Computed values

When Be8Hf9Te8 (P-3m1) is calculated with r²SCAN+rVV10, the calculated density is 8.67 g/cm^3, the energy relative to the most stable decomposition products is 110 meV atom⁻¹, the cohesion energy is 4.99 eV/atom and the DOS(E$_F$) is 0.53 per eV per atom.
When Ni8Al2Si (P4/mmm) is calculated with DFT-r2SCAN, the calculated density is 7.38 g/cm^3, the cohesion energy is 4.87 eV/atom and the DOS(E$_F$) is 0.495 per eV per atom.
When Re$_2$HfN$_6$ (#15) is calculated with r²SCAN+rVV10, the calculated density is 7.64 g/cm^3, the energy relative to the most stable decomposition products is 206 meV atom⁻¹ and the cohesion energy is 6.04 eV/atom.
We ran r²SCAN+rVV10 on ZrCr$_2$Te$_4$ (#157) and found that its calculated density is 6.53 g/cm^3, its energy relative to the most stable decomposition products is 16 meV atom⁻¹, its cohesion energy is 4.02 eV/atom and its DOS(E$_F$) is 0.33 per eV per atom.
We ran r²SCAN+U on Cs3Mo2O8 (C2/m) and found that its calculated density is 4.30 g/cm^3 and its energy relative to the most stable decomposition products is 72 meV atom⁻¹.
When WTiN$_3$ (#63) is calculated with DFT-PBEsol, the calculated density is 9.13 g/cm^3, the energy relative to the most stable decomposition products is 144 meV atom⁻¹ and the DOS(E$_F$) is 0.38 per eV per atom.
When BaSiF$_6$ (#166) is calculated with r²SCAN+rVV10, the calculated density is 4.53 g/cm^3, the energy relative to the most stable decomposition products is -183 meV atom⁻¹ and the cohesion energy is 5.44 eV/atom. In experiments on it, the density is 4.29 g/cm³ (294 K).
We ran r²SCAN+rVV10 on Li$_2$KSbTe$_4$ (#121) and found that its calculated density is 4.23 g/cm^3, its energy relative to the most stable decomposition products is 67 meV atom⁻¹ and its cohesion energy is 2.81 eV/atom.
We ran DFT-r2SCAN on NiMgLi$_2$ (#99) and found that its calculated density is 2.52 g/cm^3, its cohesion energy is 2.35 eV/atom and its DOS(E$_F$) is 0.373 per eV per atom.
We ran DFT-r2SCAN on In$_2$Au$_5$AgPd$_{10}$Ti$_2$ (#12) and found that its calculated density is 12.84 g/cm^3, its energy relative to the most stable decomposition products is 27 meV atom⁻¹, its cohesion energy is 4.20 eV/atom and its DOS(E$_F$) is 0.23 per eV per atom.
When SnSc$_2$RbO$_2$ (#164) is calculated with DFT-r2SCAN, the calculated density is 5.11 g/cm^3, the energy relative to the most stable decomposition products is 274 meV atom⁻¹, the cohesion energy is 5.03 eV/atom and the DOS(E$_F$) is 0.34 per eV per atom.
We ran DFT-r2SCAN on stetindite (CeSiO$_4$) and found that its calculated density is 5.06 g/cm^3, its energy relative to the most stable decomposition products is 22 meV atom⁻¹ and its cohesion energy is 6.68 eV/atom.